Computed values

[HSE06] W2MoN3 in C2, #5, neutral W on the Mo site (W_Mo), supercell of 36 atoms: D(E) averaged from about 0.4 eV below to about 0.4 eV above E_F = 0.446 states/eV per atom
[PBEsol] Ti4Ir7Si6 in Im-3m, #229, Ti-site Mg (Mg_Ti), sublattice concentration 1/8: D(E) averaged from about 0.4 eV below to about 0.4 eV above E_F = 0.380 states/eV per atom
[HSEsol] Zr3RuRh2 in P4/mmm, #123, Ru-site Pd (Pd_Ru), sublattice concentration 1/4: D(E) averaged from about 0.4 eV below to about 0.4 eV above E_F = 0.619 states/eV per atom
[HSE06] BaPdSi3 in I4mm, #107, Si-site Sb (Sb_Si) (5-fold site), sublattice concentration 1/15: D(E) averaged from about 0.4 eV below to about 0.4 eV above E_F = 0.284 states/eV per atom
[optB88-vdW] Ti5TaAl6 in Cmmm, #65, Ti-site Zr (Zr_Ti) (next to 8 Al, 1 Ta and 3 Ti), sublattice concentration 1/15: D(E) averaged from about 0.4 eV below to about 0.4 eV above E_F = 0.776 states/eV per atom
[rev-vdW-DF2] Hf2NbC3 in P-3m1, Sc substituting for Nb, 1 in 4: D(E) averaged from about 0.4 eV below to about 0.4 eV above E_F = 0.201 states/eV per atom
[HSE03] Ca2Au3InAl4 in P-4m2, #115, In-site Cd (Cd_In), sublattice concentration 1/4: D(E) averaged from about 0.4 eV below to about 0.4 eV above E_F = 0.366 states/eV per atom
[r²SCAN+D3(BJ)-ATM] Mo2Re2S7Se in Pm: D(E) averaged from about 0.4 eV below to about 0.4 eV above E_F = 0.409 states/eV per atom
[PBEsol] Nb6CN2 in P312, #149: D(E) averaged from about 0.4 eV below to about 0.4 eV above E_F = 0.365 states/eV per atom
[HSE06] Y4Se3O2 in C2/m, #12: D(E) averaged from about 0.4 eV below to about 0.4 eV above E_F = 0.263 states/eV per atom
[PBEsol] Ca3GeN in Pm-3m: D(E) averaged from about 0.4 eV below to about 0.4 eV above E_F = 0.673 states/eV per atom
[LDA] TiTa2Ru5Al2 in P4/mmm, #123, Ru-site Fe (Fe_Ru) (next to 8 Al), dopant: Fe, 20%: D(E) averaged from about 0.4 eV below to about 0.4 eV above E_F = 0.618 states/eV per atom
[HSE06] La2Cu3Al in P63/mmc, #194: D(E) averaged from about 0.4 eV below to about 0.4 eV above E_F = 0.379 states/eV per atom
[HSE06] Cr4AuGaC2 in P-6m2, #187: D(E) averaged from about 0.4 eV below to about 0.4 eV above E_F = 0.550 states/eV per atom
[optPBE-vdW] Ba2ScRuO6 in Fm-3m, Rb substituting for Ba, 1 in 6 (remark: not the ground state): D(E) averaged from about 0.4 eV below to about 0.4 eV above E_F = 0.337 states/eV per atom, spin polarization around the Fermi energy = 46.90 %, total magnetic moment per cell = 7.498 Bohr magnetons, largest local magnetic moment (spin contribution) = 1.636 Bohr magnetons
[rSCAN] LaYP2 in R-3m, #166, P-site Se (Se_P), dopant: Se, 25%: D(E) averaged from about 0.4 eV below to about 0.4 eV above E_F = 0.245 states/eV per atom